Computed values

- SrHOCl (P6₃mc, No. 186), Cl-site Te, substituted fraction x = 1/8: PBEsol ΔE_sub 3.92 eV
- Mg₃Sc₃Rh₂ (P6̄2m, No. 189), Sc-site Hf, substituted fraction x = 1/9: r²SCAN ΔE_sub 0.24 eV
- LaZrN₂ (R3̄m, No. 166), Zr-site Pb, substituted fraction x = 1/7: PET-OMat-S (machine-learned potential) ΔE_sub 5.71 eV
- Mg₄Pd₅Cu (P4/mmm, No. 123), Pd-site Ag (next to 4 Cu, 4 Mg and 6 Pd), substituted fraction x = 1/20: PBEsol ΔE_sub 0.71 eV
- Pb₅CdS₃Se₃ (Pmm2, No. 25), S-site I (site 1 of 3), substituted fraction x = 1/6: HSE06 ΔE_sub 0.87 eV
- Pt₃Se₄Te₂ (R3, No. 146), Te-site As (site 2 of 2), substituted fraction x = 1/8: optB88-vdW (remark: doubtful: it includes the strain energy of another functional's geometry) ΔE_sub 0.09 eV
- Ca₂BiSbO₆ (R3̄, No. 148), Sb-site As, substituted fraction x = 1/4: HSE06 (remark: doubtful: it includes the strain energy of another functional's geometry) ΔE_sub 1.11 eV
- NaAg2TlSe2 (P-3m1), As substituting for Se, 1 in 18: r²SCAN (remark: doubtful) ΔE_sub 1.42 eV
- t-LaVO₄, La-site Ca, substituted fraction x = 1/6: mBEEF (remark: doubtful: it includes the strain energy of another functional's geometry) ΔE_sub 4.63 eV
- Ni (Fm-3m), Mg substituting for Ni, 1 in 27: PBEsol ΔE_sub 0.01 eV
- beta-Ba₂TiO₄, Ba-site Ca (8-fold site), substituted fraction x = 1/8: r2SCAN+rVV10 (remark: doubtful: it includes the strain energy of another functional's geometry) ΔE_sub 0.16 eV
- Mg2RuGa (P63/mmc), Mn substituting for Ru, 1 in 8: r²SCAN (remark: doubtful) ΔE_sub 0.94 eV
- rhombohedral BiFeO₃ (R3c, No. 161), Bi-site Hf, substituted fraction x = 1/6: r²SCAN ΔE_sub -5.55 eV
- Th₂Al₂C₃ (Pnnm, No. 58), Th-site La, substituted fraction x = 1/8: PET-MAD-S 1.6 (machine-learned potential) ΔE_sub 0.64 eV
- VNiP (P6̄2m, No. 189), P-site Se (3-fold site), substituted fraction x = 1/9: LDA (remark: doubtful: it includes the strain energy of another functional's geometry) ΔE_sub 1.95 eV
- BaGe₇P₁₂ (R3̄, No. 148), Ge-site Sb (6-fold site), substituted fraction x = 1/14: MACE-MPA-0 (machine-learned potential) ΔE_sub 0.16 eV
- tetragonal Pt₃Al (P4/mbm, No. 127), Al-site Sn, substituted fraction x = 1/8: r2SCAN+SOC (remark: doubtful: it includes the strain energy of another functional's geometry) ΔE_sub 1.70 eV
- Cu₂InAlSe₄ (I4̄2m, No. 121), In-site Tl, substituted fraction x = 1/4: PET-OMat-S (machine-learned potential) ΔE_sub 0.83 eV
- ScNi₄Ga (F4̄3m, No. 216), Ni-site Au, substituted fraction x = 1/16: r2SCAN+rVV10 ΔE_sub 0.46 eV
- FePt₃ (P4/mmm, No. 123), Pt-site Cr (site 2 of 2), substituted fraction x = 1/24: r²SCAN (remark: doubtful: the run may have ended in a false, metastable or unconverged electronic or spin state) ΔE_sub -0.04 eV
- Co₂ZrSi₂ (I4/mmm, No. 139), Co-site Ge, substituted fraction x = 1/10: PET-OMat-S (machine-learned potential) ΔE_sub 2.30 eV
- TiNi₂Cu (Pmmn, No. 59), Ti-site Nb, substituted fraction x = 1/8: PBEsol ΔE_sub 0.58 eV
- HfNb2WC3 (R3m), Zr substituting for Nb (3-fold site), 1 in 14: HSE06 ΔE_sub 0.22 eV
- Hf₂Ni₁₂Si₇ (P3̄, No. 147), Si-site As (6-fold site), substituted fraction x = 1/14: r²SCAN ΔE_sub 0.41 eV
- CaZn₃Ga (I4mm, No. 107), Ga-site In, substituted fraction x = 1/5: r2SCAN+SOC ΔE_sub 0.33 eV
- moganite (SiO₂), Si-site Zn (site 2 of 2), substituted fraction x = 1/18: r2SCAN+D4 ΔE_sub 9.84 eV
- TiSn₂S₂Se₄ (Cm, No. 8), Se-site I (site 1 of 4), substituted fraction x = 1/12: r2SCAN+D3(BJ)+SOC (remark: doubtful: it includes the strain energy of another functional's geometry) ΔE_sub -0.29 eV
- Fe3C-type Pt₃Si, Si-site Sn, substituted fraction x = 1/8: HSE06 ΔE_sub 1.41 eV
- full-Heusler LiRhGa₂, Rh-site Fe, substituted fraction x = 1/8: PBEsol ΔE_sub 1.46 eV
- L12 TaIr₃, Ta-site Bi, substituted fraction x = 1/8: rMS-RPBEl (remark: doubtful: it includes the strain energy of another functional's geometry) ΔE_sub 4.54 eV
- La₅InTe₄ (I4/m, No. 87), Te-site Se, substituted fraction x = 1/16: r2SCAN+SOC (remark: doubtful: it includes the strain energy of another functional's geometry) ΔE_sub -0.65 eV
- Ti₆Ga₂C (P4/mmm, No. 123), Ti-site W (12-fold site), substituted fraction x = 1/24: PET-MAD-S 1.6 (machine-learned potential) ΔE_sub 0.65 eV